formula  space group  method  calculated band gap [eV]
CdSnSeTe  R3m, No. 160  GGA-PBEsol  0.30